| Compound | Symmetry | Case | Method | Remark | Result |
|---|---|---|---|---|---|
| SiO2(101) (α-cristobalite, 4.9 single silanols/nm²) | - | band of the C-C stretch of CH3 bonded to C (one mode per cell) at the reacting site after the step O-SiMe3* + ZnEt2 → O-ZnEt* + SiMe3Et (earlier: SiMe3(NMe2) binds at O-H and loses NMe2 as HNMe2), 1.6 nm² per periodic cell | r2SCAN+rVV10 | not checked against measurements; the product may have lower forms | IR intensity per cell with the field normal to the surface 0.0 km/mol |
| Si(111) (top Si atoms each bonded to one OH) after replacing 5.2 OH/nm² with F | - | 1.15 nm² slab cell | r2SCAN+rVV10 | this method missed its lab check on level shifts | valence-band maximum (VBM) of the upper half-slab on the absolute vacuum scale -5.73 eV; conduction band minimum of the slab's upper half relative to vacuum -4.59 eV |
| amorphous InGaZnO4 (cooled at 3 K/ps) | - | H atom (neighbours Zn at 1.57 Å (which has 3 O), Zn at 1.80 Å (3 O); nearest O at 2.19 and 2.84 Å) at an O vacancy holding one H (charge 0; as H on metal; the missing O was bonded to 2 In and 1 Zn; nearest metals In at 1.9 Å, In at 2.1 Å, Zn at 2.1 Å, Ga at 3.3 Å and Zn at 3.4 Å) | LAK on r2SCAN geometries | a learned potential made the glass; it may ionize in a larger cell; this form is never the stable one in HSE06 | s-orbital spin population in the atom's PAW sphere 0.019 electrons |
| monoclinic hafnium(IV) oxide | P2_1/c, no. 14 | lutetium incorporated on the hafnium sublattice paired with lutetium incorporated on the hafnium sublattice, N↑ − N↓ equivalent to 1 μB at q = -1 and 0 μB at q = -2, higher-lying local minimum at q = -2 | HISS | one charge is never the lowest (negative U); the pair isn't bound at some charges; such values missed their lab check | E_em for electron capture at q = -1 (vertical, if radiative) 3.65 eV; vertical defect-to-conduction-band transition energy, initial charge -2 6.39 eV |
| β-Si3N4(0001) terminated with 6.0 NH2 and 6.0 NH groups per nm² | - | reaction N-GaEt2* + NH3 + NH3 → N-GaEt(NH2)* + C2H6 + NH3 (co-reactant's ligand exchange; following N-H* + GaEt3 → N-GaEt2* + C2H6; the grafted Ga is bonded to one N and one NH2 of the surface), A_cell = 1.50 nm² | HSE06-D3(BJ)//r2SCAN+rVV10 | - | calculated thin-slab band gap with surface states for the starting surface 4.34 eV; vacuum-referenced highest occupied level of the unreacted slab -5.21 eV; E_LUMO − E_vac of the slab before reaction -0.87 eV; calculated transition-state bandgap of the thin slab with surface states included 3.74 eV |
| gaseous SiF3SiF3 | - | - | ωB97X-D3(BJ) | - | dipole moment μ 0.00 D |
| non-passivated (11-20) surface of 4H-SiC | - | surface C atom (bonded to 3 Si, and to C of the adsorbate; level with the adsorbate-free surface's top heavy atom) beside intact adsorbed pyridine, adsorption density 0.93 nm⁻² | r2SCAN ΔSCF on r2SCAN+rVV10 geometries | - | BE(C 1s) relative to E_vac of the surface prior to adsorption (single-line experimental calibration) 288.42 eV; C 1s CLS relative to the substrate component 0.61 eV; initial-state part of BE(C 1s) − BE(substrate C 1s) 0.55 eV; final-state component of the C 1s CLS (referenced to the substrate line) 0.06 eV |
| decomposition of adsorbed Ni(cyclo[CCHCHCHCH]) to an adsorbed nickel atom and adsorbed cyclo[CCHCHCHCH] on the aluminum-terminated (100) surface of NiAl | - | - | harmonic transition-state theory on r2SCAN+rVV10//rev-vdW-DF2 | the same calculation in rev-vdW-DF2 missed its lab check on barriers; the saddle has no imaginary mode on a rigid slab | log10 of the forward rate coefficient in s⁻¹ at 200 °C 6.7; log10 of the forward rate coefficient in s⁻¹ at 300 °C 7.9; log10 of the forward rate coefficient in s⁻¹ at 400 °C 8.7; log₁₀(k_−1/s⁻¹), reverse step, per site with θ = 1 for each reacting adsorbate, T = 300 °C 9.9 |
| Ti-doped orthorhombic Pbcn Hf0.5Zr0.5O2 with 12.5% of cation sites doped | - | film constrained in plane to the (001) net of the polar phase, biaxially strained by 0%, own lowest-energy orientation, alloy modeled by one Hf14Zr14Ti4O64 SQS | r2SCAN+rVV10 | - | volume per cation site 36.32 Å^3; mean biaxial stress (tension positive) 6.0 GPa |
| glassy LaAlO3 | - | reaction La-O + H2 → La-H + H-O of one molecule with one La-O bond, at a representative 2.5 Å La–O bond, with the attacked La coordinated by 8 O, and the leaving O by 1 Al and 3 La at 92°, 98° and 104° to that bond | PBE0-D3(BJ) on r2SCAN+rVV10 geometries | barely checked against measurements; a learned potential made the glass; other bonds change too; probably about 0.2 eV too low, to judge by coupled cluster on molecules; the search is unsure in glasses with a metal; leaves out any barrier to the bond's final parting; includes a lasting rearrangement of the glass | relative TS energy ΔE_TS (w.r.t. the gas-phase reactant and guest-free glass) 1.75 eV |
| reaction Ni(CH2CHCH2)(Cp)* + O* → Ni(Cp)* + CH2CHCH2O* on Ni(111) | - | - | harmonic transition-state theory on r2SCAN+rVV10//rev-vdW-DF2 | the same calculation in rev-vdW-DF2 missed its lab check on barriers; the path may rise further; only an estimate, as no saddle converged | log10 of the forward reaction rate per site in s⁻¹ at unit coverages and 200 °C 9.3; log10 of the forward reaction rate per site in s⁻¹ at unit coverages and 300 °C 9.8; log10 of the forward reaction rate per site in s⁻¹ at unit coverages and 400 °C 10.0; log₁₀(k_−1/s⁻¹), reverse step, per site with θ = 1 for each reacting adsorbate, T = 300 °C 1.1 |
| heavily molybdenum-doped ZnO (P63mc, 6.25% of the zinc replaced, 2.6×10²¹ dopant atoms/cm³) | - | neutral dopant superlattice, lattice fixed at the undoped r2SCAN value, C_s site, without SOC | LAK on r2SCAN geometries | the same calculation in HSE06 missed its lab check; another form is close in energy, and other methods may prefer it | increase in the optical gap ΔE_g,opt (undoped host, rigid bands, equal electron density) 1.965 eV; optical effective mass of the undoped host in the rigid-band approximation at the same electron concentration 0.579 m_0; unscreened ħω_p (undoped host, rigid bands, same electron concentration) 2.51 eV |
| amorphous Ga2O3 | - | Ga atom (bonded to 4 O; 3.99 Å from the defect) at an O vacancy holding two H (charge +2; as one H on metal and a hydroxyl; the missing O was bonded to 3 Ga; nearest metals Ga at 1.8 Å, Ga at 1.9 Å, Ga at 2.3 Å, Ga at 3.0 Å and Ga at 3.7 Å) | HSE06 on r2SCAN geometries | such values missed their lab check; a learned potential made the glass; the sign means little, as η is near 1 | C_Q(⁷¹Ga) -8.7 MHz |
| Ir | Fm-3m | cleavage through a sheet of Mo on Ir sites in the (111) plane, 3.91 Mo per nm² or 1 per 4 primitive cells of the plane, neutral cell, cut between atomic planes 2.22 Å apart, with Mo on the relaxed surface after cleaving | r2SCAN | - | work function Φ (of the face with Mo) 5.38 eV |
| a free-standing (010) film of 6 cation layers cut from polar orthorhombic (Pca21) HfO2 | - | polar axis c, 2×1 cell, bare, doped with 1 Si for Hf per 53 Å² cell, dopants in the outermost cation layer at the face with the higher vacuum level before doping | LDA on r2SCAN+rVV10 geometries | not checked against measurements | Si incorporation energy with uptake of α-cristobalite SiO2 and release of monoclinic HfO2 -0.385 eV per Si; vacuum-level step of the doped film minus that of the undoped film (each as the originally higher-level face minus the other) -0.15 eV |
| Cl/Si0.5Ge0.5(100)-p(2×2) (buckled dimers) at 9.8 Cl nm⁻², from the clean surface | - | 1.23 nm² slab cell | HSE06//r2SCAN+rVV10 | a rebuilt layer, which a real surface needn't reach; one random arrangement of the alloy; r2SCAN+rVV10 missed its lab check on level shifts | shift of the vacuum level from the unmodified surface, relative to the potential deep in the slab 0.42 eV |
| Br adsorbed on clean Ru(10-10), coverage 2.2 nm⁻² | - | reaction HBr(g) → Br(surface) + 1/2 H2(g), 0.92 nm² slab cell | RPBE//r2SCAN+rVV10 | r2SCAN+rVV10 missed its lab check; its electronic state is in doubt; r2SCAN+rVV10's magnetism here may be an artefact | average ΔE of reaction over the coverage range from zero to the present coverage -1.58 eV |
| ZrO2 (zirconium(IV) oxide) | P4_2/nmc, no. 137 | tetragonal structure, [110] uniaxial tensile stress, remaining stresses relaxed to zero | HSE06 on r2SCAN geometries | past the first instability in r2SCAN; on a coarse k-mesh that may miss the band edges | band gap at the r2SCAN maximum stress 0.21 eV |
| Mo at the symmetric Σ9 (221)[1-10] tilt GB in Rh (fcc) | - | taking the place of rhodium atoms, 4.62 solute atoms per square nanometre | PBEsol + Landauer transport | the same calculation in r2SCAN missed its lab check on pure metals' clean boundaries; may not be converged | increase in resistance-area product over the clean boundary 0.199 fΩ m²; RA 0.607 fΩ m²; 1 − T̄ (T̄ = mean electron transmission probability) 57.6 %; Landauer conductance per unit area 0.9501 ×10¹⁵ S/m² |
| HCOOH adsorbed on a bare InP(110) slab | - | adsorbed as the whole molecule, 0.68 per square nanometre | r2SCAN+rVV10 | - | shortest adsorbate–surface O–In distance 2.29 Å; maximum change in O–H bond length upon adsorption 0.048 Å; maximum change in C–O bond length upon adsorption -0.046 Å; maximum change in C–H bond length upon adsorption -0.002 Å |
| amorphous gallium-zinc oxide (1:2 Ga:Zn) | - | hydroxyl's O at an O vacancy holding two H (charge +2) | HSE06 on r2SCAN geometries | such values missed their lab check; a learned potential made the glass; some sites include a lasting rearrangement of the glass | average magnitude of C_Q = e²qQ/h for ¹⁷O across 7 sites 5.56 MHz; ¹⁷O NMR quadrupolar coupling magnitude abs(C_Q), lowest of 7 sites 4.44 MHz; ¹⁷O NMR quadrupolar coupling magnitude abs(C_Q), highest of 7 sites 6.42 MHz; 1σ scatter of absolute ¹⁷O C_Q values over 7 sites 0.77 MHz |
| diffusion of the interstitial O along the coincidence interface of C54 TiSi2(001) with Si-terminated 3C-SiC(111) | - | coincidence cell of 3:7 surface cells, in-plane misorientation 10.7°, SiC slab strained by 1.6% and 1%, a axis shortest and c axis longest | PBEsol | the same calculation in r2SCAN missed its lab check; an idealized interface | migration energy along [110] 1.61 eV; in-plane migration barrier perpendicular to [110] 1.61 eV; lowest-direction migration energy relative to bulk 1.25 eV; migration barrier in the easiest direction minus the bulk's, plus the segregation energy -0.95 eV |
| w-ZnO with 8.33% S on the anion sublattice | - | Zn48O44S4 periodic cell, no epitaxial constraint, relaxed lattice, free of domain walls | PBEsol | the same calculation in r2SCAN+rVV10 missed its lab check | piezoelectric charge coefficient (d33) 11.2 pm/V; piezoelectric charge coefficient (d31) -5.7 pm/V; piezoelectric charge coefficient (d15) -13.2 pm/V; effective d33,f of a film clamped by its substrate, along c 5.65 pm/V |
| Cr at the Mo(110)/TaN(0001) coincidence interface with Ta-terminated WC-type TaN | - | interfacial solute density of one atom per 1.05 nm², 15:14 surface cells in coincidence at 0.4°, TaN side strained by 1.4% and -0.7% | r2SCAN | not checked against measurements; an idealized interface, with no sites tried inside the TaN | energy change on moving the solute from a substitutional site in bulk Mo to the most stable segregation site -0.10 eV |